Calculated properties

formula  symmetry  case  experiment  method  remark  result
ZnSe  P42/mnm  -  ZnSe (F-43m): band gap = 2.69 eV  evGW0@PBEsol  -  calculated band gap 2.67 eV
AgRhS2  P-3m1  on the lattice of NaRhS2  -  r2SCAN+D3(BJ)-ATM  doubtful  mean electronic relative permittivity 19.08; long-wavelength refractive index (mean over directions) 4.368